Simulation summary

LAK + Boltzmann transport with a constant mean free path run on Ca4In2N (space group I41/amd), r2SCAN structure (remark: the same calculation in r2SCAN missed its lab check; so anisotropic that a polycrystal's value can lie far from the mean) finished: initial slope dρ_H/dB of the ordinary Hall resistivity for B ∥ a at 295 K (negative if electron-like) = 16.7 ×10⁻¹⁰ m³/C, low-field ordinary Hall coefficient RH at 295 K for B ∥ c = 5.84 ×10⁻¹⁰ m³/C, ordinary Hall effect (OHE) coefficient averaged over orientations at 295 K (weak field, negative for electrons) = 13.1 ×10⁻¹⁰ m³/C
PBE0-D3(BJ)/SMD//B3LYP-D4 run on the aqueous cleavage of the Si-Si bond of Si(SiH3)(OH)2-SiH3 (a cluster model of silicon) by water (helped by NH3), 3 further explicit waters, etchant at 1 mol/L, associative path (remark: this method missed its lab check) finished: G(reactant complex) − G(separated reactants) at 25 °C = 5.9 kJ mol⁻¹, ΔG‡(TS1) vs. separated reactants (Si–O formation + H transfer, 25 °C) = 48.3 kJ mol⁻¹, Gibbs free energy change for forming the intermediate adduct from the separated reactants at 25 °C = 41.7 kJ mol⁻¹, ΔGPC relative to isolated reactants (T = 25 °C) = -74.6 kJ mol⁻¹